Calculated properties

We ran DFT (r2SCAN) on La4MgAl2 (space group R-3m, No. 166) and found that its mean La Bader volume is 30.0 Å^3, its mean Mg Bader volume is 17.8 Å^3 and its mean Al Bader volume is 39.5 Å^3.
We ran r²SCAN+U on BaCr(PO4)2 (space group C2/m, No. 12) and found that its mean Ba Bader volume is 24.7 Å^3, its mean Cr Bader volume is 6.7 Å^3, its mean P Bader volume is 2.8 Å^3 and its mean O Bader volume is 15.0 Å^3.
We ran DFT (r2SCAN) on CaPd2In2 (space group P4/nmm) and found that its mean Ca Bader volume is 15.6 Å^3, its mean Pd Bader volume is 25.7 Å^3 and its mean In Bader volume is 22.9 Å^3.
When Tl2MnZr2Te6 (space group C2/m) is calculated with r²SCAN+rVV10, the mean Tl Bader volume is 31.6 Å^3, the mean Mn Bader volume is 13.9 Å^3, the mean Zr Bader volume is 15.3 Å^3 and the mean Te Bader volume is 41.0 Å^3.
We ran DFT (r2SCAN) on TaCoNiRh (space group Pmmm, No. 47) and found that its mean Ta Bader volume is 12.4 Å^3, its mean Co Bader volume is 11.6 Å^3, its mean Ni Bader volume is 11.7 Å^3 and its mean Rh Bader volume is 15.7 Å^3.
We ran r²SCAN+U on Rb2NpBr2Cl4 (space group I4/mmm) and found that its mean Rb Bader volume is 31.0 Å^3, its mean Np Bader volume is 18.3 Å^3, its mean Br Bader volume is 40.5 Å^3 and its mean Cl Bader volume is 35.0 Å^3.
When BaSrCa2Pt (space group P4/mmm, No. 123) is calculated with DFT (r2SCAN), the mean Ba Bader volume is 48.4 Å^3, the mean Sr Bader volume is 28.8 Å^3, the mean Ca Bader volume is 25.4 Å^3 and the mean Pt Bader volume is 69.6 Å^3.
When Ti3Pd4Au2 (space group P-1) is calculated with DFT (r2SCAN), the mean Ti Bader volume is 10.0 Å^3, the mean Pd Bader volume is 17.7 Å^3 and the mean Au Bader volume is 20.0 Å^3.
We ran DFT (r2SCAN) on BaPt2SnSb (space group P21/m, No. 11) and found that its mean Ba Bader volume is 25.1 Å^3, its mean Pt Bader volume is 25.7 Å^3, its mean Sn Bader volume is 21.3 Å^3 and its mean Sb Bader volume is 23.1 Å^3.
We ran DFT (r2SCAN) on SrMgIn2Al (space group I-4m2, No. 119) and found that its mean Sr Bader volume is 21.5 Å^3, its mean Mg Bader volume is 8.1 Å^3, its mean In Bader volume is 39.5 Å^3 and its mean Al Bader volume is 22.8 Å^3.
When Nb5Ru6Sn (space group Immm) is calculated with DFT (r2SCAN), the mean Nb Bader volume is 13.3 Å^3, the mean Ru Bader volume is 18.1 Å^3 and the mean Sn Bader volume is 15.3 Å^3.
When Na2NpTeO7 (space group Ama2, No. 40) is calculated with DFT (r2SCAN), the mean Na Bader volume is 8.7 Å^3, the mean Np Bader volume is 14.1 Å^3, the mean Te Bader volume is 8.4 Å^3 and the mean O Bader volume is 15.2 Å^3.